DFT results

GeSi2O6 in C2, +2.4% uniaxial strain along [001] by DFT-PBEsol -> longest Si bond length in the first coordination shell 1.632 angstrom, average lateral strain -0.446 %
TiSi₂O₆ in C2, under biaxial strain of -1.6% in the (001) plane by DFT-PBEsol -> longest Si bond length in the first coordination shell 1.630 angstrom, out-of-plane strain normal to (001) 0.066 %
ordered Zr₀.₅Ti₀.₅Si in Pmc2₁, under biaxial strain of -1.2% in the (001) plane by DFT-PBEsol -> longest Si bond length in the first coordination shell 2.856 angstrom, out-of-plane strain normal to (001) 1.064 %
SiO₂ in Pccn by DFT-r2SCAN -> longest Si bond length in the first coordination shell 1.621 angstrom
ordered Sn₀.₅Ge₀.₂₅Si₀.₂₅ in Pmm2, under biaxial strain of +2% in the (001) plane by DFT (LDA) -> longest Si bond length in the first coordination shell 2.598 angstrom, out-of-plane strain normal to (001) -1.876 %
Si6C5Ge in Cm, -1.5% biaxial strain in the (010) plane by DFT-PBEsol -> longest Si bond length in the first coordination shell 2.240 angstrom, out-of-plane strain normal to (010) 0.590 %
ordered PtGe₀.₅Si₀.₅ in Pmc2₁ by DFT-PBEsol -> longest Si bond length in the first coordination shell 2.947 angstrom
sinoite (Si₂N₂O), under biaxial strain of +1% in the (001) plane by DFT-PBEsol -> longest Si bond length in the first coordination shell 1.742 angstrom, out-of-plane strain normal to (001) -0.308 %